Fe4SrC3(001) surface [P4/mmm] by learned potential, on a structure that it relaxed and DFT didn't => oxygen adsorption energy predicted by a machine-learning interatomic potential on a structure optimised by the potential rather than by DFT -1.05 eV